MS-PBEl run on Ag1 Ba2 Fe1 O6 (Fm-3m, cubic) (remark: not the ground state) finished: DOS near EF (about ±0.2 eV) = 0.432 states/eV per atom, degree of spin polarisation around EF = -45.99 %, largest atomic spin magnetic moment = 2.547 Bohr magnetons
hybrid DFT (HSE06) run on MgHg3RhNi (C2/m) finished: DOS near EF (about ±0.2 eV) = 0.342 states/eV per atom
WC run on ordered Pt4Sn0.5Ge0.5 (C2/m, monoclinic) finished: DOS near EF (about ±0.2 eV) = 0.549 states/eV per atom
DFT (r2SCAN) run on Ag2 Cu1 Mo2 (I4mm, tetragonal), under an applied pressure of 8 GPa finished: DOS near EF (about ±0.2 eV) = 0.619 states/eV per atom
DFT (PBEsol) run on ordered TaGe0.25Sn0.75 (Cm, monoclinic) finished: DOS near EF (about ±0.2 eV) = 0.712 states/eV per atom
r2SCAN+SOC run on C54 TiGe2 (Fddd) finished: DOS near EF (about ±0.2 eV) = 0.334 states/eV per atom
DFT (PBEsol) run on C3 Cd2 (C2/m, monoclinic), in the Mg2C3 lattice finished: DOS near EF (about ±0.2 eV) = 0.120 states/eV per atom
DFT (PBEsol) run on MAX-phase Zr2InN, under biaxial strain of -1.5% in the (0001) plane finished: DOS near EF (about ±0.2 eV) = 0.375 states/eV per atom, elastic strain energy = 6.145 meV per atom, half-trace of the in-plane stress tensor (compression negative) = -4.191 GPa